Formula, Case, Method, Remark, Result
underdense amorphous InGaZnO4 of density 5.24 g/cm³, "Ga atom (bonded to 4 O; 3.42 Å from the defect) at interstitial H (charge -1; as H on metal; nearest metals Ga at 1.6 Å, In at 2.7 Å, Ga at 2.7 Å, Ga at 2.9 Å and Zn at 2.9 Å)", r²SCAN, "not checked against measurements; a learned potential made the glass; usually not the lowest form at this charge; without the cell's charged background, about 0.2 eV higher per unit of positive charge; with the core hole its sign may differ", initial-state Ga 1s core-level binding energy shift relative to the Ga average in the defect-free film -0.21 eV; initial-state ΔBE(Ga 1s) vs. the same atom without the defect -0.13 eV
low quartz (SiO2), "complex formed by As substituting for Si and a F interstitial defect, charge +1, spin 1/2, about C1 symmetry, nucleus: O with 2 Si at 1.59 to 1.61 Å, 4.11 Å from the atom with the most spin", DD-PBE0 on HSE06 geometries, -, isotropic hyperfine interaction with the oxygen-17 nucleus -6.08 MHz; anisotropic part b of the ¹⁷O hyperfine interaction (A∥ = a_iso + 2b) -1.68 MHz; eQV_zz/h at the ¹⁷O nucleus -5.25 MHz; integrated spin magnetization in the atom's Voronoi volume 0.008 electrons
the Σ43 (761)[-111] symmetric tilt grain boundary in diamond-cubic Si, -, HSE06, not checked against measurements; may depend on the cell's size, interfacial work of separation 2.88 J/m²
substitutional zinc impurity on a host site 2.3 Å below the stepped (10-15) face of ruthenium, -, r2SCAN+rVV10 on rescaled rev-vdW-DF2 geometries, the same calculation in rev-vdW-DF2 missed its lab check on pure metals, "reaction energy ΔE for host + Zn(s) → Zn-substituted host + Ru(s) 0.15 eV; E_seg (vs. equivalent site 3.9 Å deep, negative when this site is preferred) -0.19 eV"